First-principles data

Calculations on NaTa(AsO₄)₂ [No. 12] with r2SCAN yield an E above hull of 36 meV atom⁻¹, an E_coh of 5.07 eV/atom, a ρ of 4.77 g/cm^3 and a ΔEf with SOC of -1.942 eV/atom.
Calculations on Y₃RuIn₃Ge₂ [No. 189] with r2SCAN yield an ε2^inter(3 eV) of 22 and an ε2^inter(5 eV) of 8.6.
Calculations on KCoBr₂F [No. 11] with r²SCAN+U+rVV10 yield a mh* (∥ b) of 3.7 m_e and a mh* (15° from c*) of 20 m_e.
With r2SCAN, we obtain for CuVF₆ [No. 139] a cell volume per atom of 14 Å³ per atom.
Calculations on KPt(PO₄)₂ [No. 147] with r2SCAN yield a cell volume per atom of 14 Å³ per atom.
With r2SCAN, we obtain for V₃W [No. 225] an unscreened Drude plasma frequency ħω_p of 5.34 eV, a lowest plasmon frequency of 10.86 eV, an αs (opaque sample) of 37 %, a T_lum (film thickness 10 nm) of 19 % and an average interband contribution to Im(ε) in the 800–2500 nm range of 49.
Calculations on La₂Pd₄PtSn₃ [No. 115] with r2SCAN yield a resistivity × MFP, worst axis of 49.4 ×10⁻¹⁶ Ω m².
Calculations on La5NiAu2 [Pbam] with r2SCAN yield an ε2^inter(0.5 eV) of 98, an ε2^inter(0.75 eV) of 63, an ε2^inter(1 eV) of 41, an ε2^inter(1.25 eV) of 30, an ε2^inter(1.5 eV) of 25 and an ε2^inter(2 eV) of 18.
Calculations on CsRu₂As₂ [No. 139] with r2SCAN yield a colour parameter L* of 70, a CIELAB a* (+ red, − green) of -4, a CIE 1976 b* coordinate of 1 and a CIELAB chroma of 4.
Calculations on KCuF₆ [No. 166] with r2SCAN yield a hole effective mass in the ab plane of 6.6 m_e and a hole eff. mass (c direction) of 3.9 m_e.
Calculations on LiCo2O4 [P2/m] with r²SCAN+U yield an E(VB) − E(VB−1) in the spin channel of the valence-band maximum of 0.30 eV.
Calculations on Fe2NiGaN [P4/mmm] with r2SCAN yield a number of electrons in occupied 4p states per Ga atom of 2.5, a barycentre of the filled part of the Ga 4p band referenced to the Fermi energy of -4.06 eV, a number of electrons in occupied 2p states per N atom of 4.3 and a barycentre of the filled part of the N 2p band referenced to the Fermi energy of -7.21 eV.